Calculated properties

r2SCAN+rVV10 predicts that the reaction Si-H + H2O → Si-OH + H2 of one molecule with one Si-H bond in amorphous hydrogenated silicon carbonitride (a-SiCN:H) containing 39 at.% hydrogen (Si₃₆N₂₂C₂₈H₅₄ model) (at one 1.5 Å bond picked as typical, with the attacked Si bonded to 1 H, 1 N and 2 C, and the leaving H to 1 Si) (remark: the glass is a bond-switching model) has a change in zero-point energy on forming the prereaction complex from the gas-phase molecule and the empty glass of 0.05 eV, a ZPE of the transition state minus that of the free gas and the empty glass of -0.04 eV and a ZPE correction to the reaction energy (relative to the free gas and the empty glass, by-product removed to the gas phase) of -0.15 eV.

r2SCAN+rVV10 predicts that the reaction B-O + H2 → B-H + H-O of one molecule with one B-O bond in borophosphosilicate glass (Si₂₈B₆P₄O₇₅, B:P:Si = 3:2:14) (at one 1.37 Å bond picked for a low transition state, with the attacked B bonded to 3 O, and the leaving O to 1 B and 1 Si at an angle of 129° to the bond) (remark: the glass is a bond-switching model) has a change in zero-point energy on forming the prereaction complex from the gas-phase molecule and the empty glass of 0.16 eV and a ZPE(products) − ZPE(free reactant molecule) − ZPE(empty glass) of 0.28 eV.

r2SCAN+rVV10 predicts that the reaction Si-H + H2S → Si-SH + H2 of one molecule with one Si-H bond in hydrogenated amorphous silicon nitride (SiN:H) with 20% H (modelled as Si44N62H26) (at one 1.48 Å bond picked as typical, with the attacked Si bonded to 1 H and 3 N, and the leaving H to 1 Si) (remark: the glass is a bond-switching model) has a change in zero-point energy on forming the prereaction complex from the gas-phase molecule and the empty glass of 0.12 eV, a ZPE of the transition state minus that of the free gas and the empty glass of 0.02 eV and a ZPE correction to the reaction energy (relative to the free gas and the empty glass, by-product removed to the gas phase) of -0.10 eV.

r2SCAN+rVV10 predicts that the reaction Si-O + HF → Si-F + H-O of one molecule with one Si-O bond in Si₂N₂O glass (at one 1.61 Å bond picked as typical, with the attacked Si bonded to 3 O and 1 N, and the leaving O to 2 Si at an angle of 122° to the bond) (remark: a learned potential made the glass) has a change in zero-point energy on forming the prereaction complex from the gas-phase molecule and the empty glass of 0.08 eV.

r2SCAN+rVV10 gives the reaction Si-O + NH3 → Si-NH2 + H-O of one molecule with one Si-O bond in amorphous Al2SiO5 (at one 1.57 Å bond picked as typical, with the attacked Si bonded to 4 O, and the leaving O to 1 Si and 1 Al at an angle of 162° to the bond) (remark: a learned potential made the glass; other bonds change too) a change in zero-point energy on forming the prereaction complex from the gas-phase molecule and the empty glass of 0.15 eV.

r2SCAN+rVV10 predicts that the reaction Hf-O + H2O → Hf-OH + H-O of one molecule with one Hf-O bond in HfAl₂O₅ glass (at one 2.07 Å bond picked for a low transition state, with the attacked Hf bonded to 7 O, and the leaving O to 2 Al and 1 Hf at angles of 103° and 104° to the bond) (remark: a learned potential made the glass; other bonds change too; includes a lasting rearrangement of the glass) has a change in zero-point energy on forming the prereaction complex from the gas-phase molecule and the empty glass of 0.12 eV.

r2SCAN+rVV10 predicts that the reaction Si-O + HBr → Si-Br + H-O of one molecule with one Si-O bond in Si₂₂C₂₂O₃₃H₆₆ model of organosilicate glass (SiCOH) with a methyl-to-silicon ratio of 1 (at one 1.63 Å bond picked as typical, with the attacked Si bonded to 3 O and 1 C, and the leaving O to 2 Si at an angle of 130° to the bond) (remark: the glass is a bond-switching model) has a change in zero-point energy on forming the prereaction complex from the gas-phase molecule and the empty glass of 0.05 eV and a ZPE(products) − ZPE(free reactant molecule) − ZPE(empty glass) of 0.13 eV.

r2SCAN+rVV10 predicts that the reaction Si-O + NH3 → Si-NH2 + H-O of one molecule with one Si-O bond in porous low-k organosilicate glass (SiCOH) with two methyl groups per three Si atoms (simulated as Si₂₇C₁₈O₄₅H₅₄) (at one 1.63 Å bond picked for a low product, with the attacked Si bonded to 3 O and 1 C, and the leaving O to 2 Si at an angle of 138° to the bond) (remark: the glass is a bond-switching model) has a change in zero-point energy on forming the prereaction complex from the gas-phase molecule and the empty glass of 0.04 eV, a ZPE of the transition state minus that of the free gas and the empty glass of 0.06 eV and a ZPE(products) − ZPE(free reactant molecule) − ZPE(empty glass) of 0.07 eV.

r2SCAN+rVV10 gives the reaction Si-N + HCl → Si-Cl + H-N of one molecule with one Si-N bond in Si₄₀O₄₀N₁₈C₁₀H₁₄ model of amorphous SiOCN with 11 at.% hydrogen (at one 1.72 Å bond picked for a low transition state, with the attacked Si bonded to 1 O and 3 N, and the leaving N to 1 H and 2 Si at angles of 116° and 116° to the bond) (remark: the glass is a bond-switching model) a change in zero-point energy on forming the prereaction complex from the gas-phase molecule and the empty glass of 0.05 eV.

r2SCAN+rVV10 gives the reaction Ca-O + H2O → Ca-OH + H-O of one molecule with one Ca-O bond in CaMgSi₂O₆ glass (at one 2.24 Å bond picked for a low transition state, with the attacked Ca bonded to 5 O, and the leaving O to 1 Si, 1 Mg and 1 Ca at angles of 99° and 107° to the bond) (remark: a learned potential made the glass; other bonds change too) a change in zero-point energy on forming the prereaction complex from the gas-phase molecule and the empty glass of 0.09 eV.

r2SCAN+rVV10 gives the reaction Si-N + NH3 → Si-NH2 + H-N of one molecule with one Si-N bond in Si₃N₄ glass (at one 1.74 Å bond picked as typical, with the attacked Si bonded to 4 N, and the leaving N to 3 Si at angles of 109° and 130° to the bond) (remark: a learned potential made the glass; other bonds change too) a change in zero-point energy on forming the prereaction complex from the gas-phase molecule and the empty glass of 0.20 eV.

r2SCAN+rVV10 gives the reaction Si-O + H2O → Si-OH + H-O of one molecule with one Si-O bond in borosilicate glass with an atomic ratio B:Si = 4:15 (modeled as Si₃₀B₈O₇₂) (at one 1.62 Å bond picked as typical, with the attacked Si bonded to 4 O, and the leaving O to 2 Si at an angle of 136° to the bond) (remark: the glass is a bond-switching model) a change in zero-point energy on forming the prereaction complex from the gas-phase molecule and the empty glass of 0.10 eV and a ZPE(products) − ZPE(free reactant molecule) − ZPE(empty glass) of 0.08 eV.